Computed values

Within optB88-vdW//rev-vdW-DF2, SiH3SiH* on Si-terminated PtSi(011) (setting with b < a < c) (remark: the same calculation in rev-vdW-DF2 missed its lab check) is found to have a formation energy (against SiH4(g) and H2(g)) of -0.64 eV.
an O vacancy in amorphous In-Ga-Zn oxide (In:Ga:Zn = 3:1:2) (mean over sites, Fermi level at the conduction band minimum, against ½O2) was studied in HSE06 (relaxed in HSE06) (remark: a learned potential made the glass; not checked against measurements; some of its traps are shallow in r2SCAN, and may ionise in a larger cell), where its formation energy (charge 0) equals 3.27 eV.
oxygen vacancy (V_O) close to the interface between amorphous Al2O3 and amorphous InGaZnO4 (at a depth of 0.2 Å in amorphous InGaZnO4 from interface 1, with 1 Al, 1 Ga and 1 Zn nearest neighbors, EF = E_VBM of a-InGaZnO4, relative to molecular O2) was studied in r2SCAN (remark: one site in one model; a lower structure may be missing; not checked against measurements), where its formation energy (charge +2) equals 0.25 eV.
Within rev-vdW-DF2, CH3C(CH3)N* on Al-terminated θ-CuAl2(001) (remark: this method missed its lab check) is found to have a formation energy (against CH4(g), NH3(g) and H2(g)) of 1.47 eV.
Within optB88-vdW//rev-vdW-DF2, NH2_ad on N-term. ε-TaN(10-11) (remark: the same calculation in rev-vdW-DF2 missed its lab check) is found to have a formation energy (against NH3(g) and H2(g)) of -2.02 eV.
SiH adsorbed on Si-terminated tetragonal WSi2(112) was studied in optB88-vdW//rev-vdW-DF2 (remark: the same calculation in rev-vdW-DF2 missed its lab check), where its formation energy (against SiH4(g) and H2(g)) equals -0.22 eV.
near-interface H interstitial in the m-HfO2(001)/a-SiO2 stack (1.5 Å into the amorphous SiO2 from interface 1, bonded to 1 O at charge +1, bonded to 1 Si at charge -1, Fermi level at the VBM of monoclinic HfO2, against H2 molecules) was studied in HISS (remark: one site in one model; the H stays a proton, with its electrons on the stack's own atoms; not checked against measurements), where its formation energy (charge 0) equals 1.83 eV.
Within HSE06, O interstitial in an amorphous In-Zn mixed oxide (In:Zn = 2:1 by moles of metal) (at a site where it rests at charge 0 as a peroxide ion, with O bonded to Zn at 2.03 Å, In at 2.18 Å, Zn at 2.44 Å, and O bonded to Zn at 2.09 Å, In at 2.28 Å, In at 2.56 Å, Fermi level at the conduction band minimum, against ½O2) (remark: a learned potential made the glass; not checked against measurements, and a related check on crystals missed; a single hole may be bound too weakly; one site in one model) is found to have a formation energy (charge -1) of 0.76 eV.